DFT results

Within MACE-MPA-0 (machine-learned potential), Nb4AuSiC2 in P-6m2, No. 187 is found to have a bulk elastic modulus of 178 GPa.

Within MACE-MPA-0 (machine-learned potential), TiNbCo16 in C2/m, No. 12 is found to have a bulk elastic modulus of 189 GPa.

ordered PbSnSe0.5Te0.75S0.75 in Pm, No. 6 was studied in PET-OMat-S (machine-learned potential), where its bulk elastic modulus equals 28 GPa.

Within SevenNet-l3i5 (machine-learned potential), Ni2Co3Ru5 in Amm2, No. 38 is found to have a bulk elastic modulus of 252 GPa.

Within MACE-MPA-0 (machine-learned potential), B3AlNP3 in Amm2, No. 38 is found to have a bulk elastic modulus of 117 GPa.

Ni2AuIn4 in R-3m, No. 166 was studied in PET-OMat-S (machine-learned potential), where its bulk elastic modulus equals 73 GPa.

YbPd2Pt in P4/mmm was studied in PBEsol, where its bulk elastic modulus equals 157 GPa.

RbKMgSnTe4 in I222, No. 23 was studied in PBEsol, where its bulk elastic modulus equals 19 GPa.